Computed values

r2SCAN+rVV10 shifted to the HSE06 gap predicts that SmSeCl (Pmmn) has a refractive index along the a axis at 589 nm of 2.28, an index of refraction for b-polarized light (589 nm) of 2.51 and a refractive index along the c axis at 589 nm of 2.16.
r2SCAN shifted to the HSE06 gap predicts that Rb2AgBrF8 (Immm) has a refractive index along the a axis at 589 nm of 1.43, an index of refraction for b-polarized light (589 nm) of 1.81 and a refractive index along the c axis at 589 nm of 1.84.
r2SCAN+U shifted to the HSE06 gap gives usovite-type Ba2CaCuV2F14 a refractive index n for 589 nm light polarised at 44° to the c axis of 1.56, a real part of the refractive index at 589 nm with the electric field 42° off the a axis of 1.59 and an index of refraction for b-polarized light (589 nm) of 1.60.
r2SCAN+rVV10 shifted to the HSE06 gap gives C9H7N3OS (P-1) a refractive index n at 42° from [010] (λ = 589 nm) of 1.54, a real part of the refractive index at 589 nm with the electric field 10° off the a axis of 2.09 and a refractive index n for 589 nm light polarised at 24° to the c axis of 2.59.
r2SCAN shifted to the HSE06 gap predicts that Fr2Ga2Sb2O7 (P-3m1) has an ordinary refractive index at 589 nm of 1.86 and a refractive index along the c axis at 589 nm of 1.80.
r2SCAN+rVV10 shifted to the HSE06 gap predicts that RbKPaCl6 (P-31c) has an ordinary refractive index at 589 nm of 1.60 and a refractive index along the c axis at 589 nm of 1.58.
r2SCAN+rVV10 shifted to the HSE06 gap predicts that Rb2CoTe2 (Ibam) has a refractive index along the a axis at 589 nm of 2.16, an index of refraction for b-polarized light (589 nm) of 2.19 and a refractive index along the c axis at 589 nm of 2.49.
r2SCAN+rVV10 shifted to the HSE06 gap gives Ba2PtSe (P4/mmm) an ordinary refractive index at 589 nm of 3.33 and a refractive index along the c axis at 589 nm of 3.41.